r2SCAN ΔSCF on r2SCAN+rVV10 geometries run on uncovered (111) face of copper, surface Cu atom (bonded to 9 Cu, and to C of the adsorbate; 0.2 Å above the adsorbate-free surface's top heavy atom; one of 2 alike) beside the adsorbed product of the step W(CO)6 → W(CO)5* + CO*, at a coverage of 1.14/nm² (remark: its lab check passed, but had no case like this; the product may have lower forms) finished: Cu 2p3/2 binding energy (referenced to the Fermi level, calibrated to one measured line) = 932.66 eV, XPS chemical shift of Cu 2p3/2 from the substrate component = -0.15 eV, initial-state contribution to the substrate-referenced copper 2p3/2 binding-energy shift = -0.20 eV, final-state (screening) contribution to the Cu 2p3/2 binding energy shift from the substrate line = 0.05 eV